According to one-shot HSE06 on r2SCAN+rVV10 orbitals and geometries, an m-HfO2 (111) slab in vacuum (P21/c, 3 cation layers) (with 4 H2O taken up on each face per 49 Å² cell) (remark: the same calculation in r2SCAN+rVV10 missed its lab check) has a surface energy γ (mean of both faces, relative to the crystal and free H2O at 0 K) of -0.1 J/m^2 and an energy of adsorption on the initially bare film, per H2O (negative when energetically favoured) of -1.065 eV.
At the one-shot HSE06 on r2SCAN+rVV10 orbitals and geometries level, a freestanding ZrO2 membrane with (100) faces and 6 cation layers, derived from the antipolar orthorhombic Pbca polymorph (indexed on a 10.1 × 5.3 × 5.1 Å cell, with 1 × (O replaced by 2 Cl) on each face per 27 Å² cell) (remark: not checked against measurements) shows a surface energy γ (mean of both faces, relative to the crystal and free HCl and H2O at 0 K) of 0.9 J/m^2, a formation energy relative to bulk monoclinic P21/c and gas-phase HCl and H2O at 0 K of 318.6 meV per cation, an energy of the uncleaved crystal above the bulk monoclinic phase (space group P21/c) of 54.5 meV per cation, an energy of the exchange reaction between the bare film and HCl, evolving H2O, per O replaced by 2 Cl (negative if exothermic) of -1.347 eV and an ionisation potential shift relative to the clean slab (measured from the bulk valence band maximum, averaged over the two faces) of 1.26 eV.